Calculated properties

RuPtAl4 [R-3m] by AM05 -> N(E) within ~0.2 eV of EF 0.470 states/eV per atom
CaIrNiP2 [I-4m2] by optB88-vdW -> N(E) within ~0.2 eV of EF 0.653 states/eV per atom